DFT results

[DFT (r2SCAN)] t-phase ZrO2 (space group P42/nmc) with 6.25 cation% Ge, clamped to the polar phase's (111) plane at +2% biaxial strain, in its own lowest orientation, one quasi-random Zr30Ge2O64 cell (remark: not checked against measurements; the tetragonal cell is distorted, and is tetragonal only on average): average high-frequency dielectric constant ε∞ = 4.95